Compound	Functional	Result
CH$_2$CHNH$_2$ on the mixed aluminum/nickel-terminated NiAl (110) surface	rev-vdW-DF2	nearest surface Ni distance from adsorbate C 2.06 Å; nearest surface Al distance from adsorbate N 2.07 Å; longest C–H bond in the adsorbed species 1.10 Å; C–C bond distance in the adsorbate 1.42 Å; intra-adsorbate C–N bond length 1.47 Å; intra-adsorbate N–H bond length 1.03 Å
CH3N(C)CH2CNCH2 adsorbed on Ni(111)	rev-vdW-DF2	nearest surface Ni distance from adsorbate C 1.83 Å; nearest surface Ni distance from adsorbate N 1.89 Å; longest C–N bond in the adsorbed species 1.47 Å; C–C bond distance in the adsorbate 1.52 Å
CH2CN adsorbed on Ni-terminated δ-Ni2Si(100) (axes b < a < c)	rev-vdW-DF2	nearest surface Ni distance from adsorbate C 2.04 Å; nearest surface Ni distance from adsorbate N 1.92 Å; intra-adsorbate C–H bond length 1.10 Å; C–C bond distance in the adsorbate 1.40 Å; intra-adsorbate C–N bond length 1.18 Å